Simulation summary

Calculations on NaAg2GeSi in I4mm with PBEsol yield a volume of 19.4 Å³ per atom.